Simulation summary

Task: estimate the ωB97M-V//ωB97X-D3(BJ) result for electron-impact ion-pair formation from gas-phase HfF2(NH3) producing HfF2⁻ and NH3⁺ (remark: not checked against measurements; the spin-orbit correction may lower a closed shell slightly too much).
Answer: thermochemical threshold energy at 0 K 10.18 eV

Q: What does ωB97M-V//ωB97X-D3(BJ) give for the gas-phase dissociative ionization e⁻ + acnac → CH3C(O)CHC(CH3)NCH2⁺ + H + 2 e⁻ (parent molecule: the neutral radical of the 4-methylamino-3-penten-2-onato ligand) (remark: not checked against measurements)?
A: The thermochemical threshold energy at 0 K is 9.97 eV.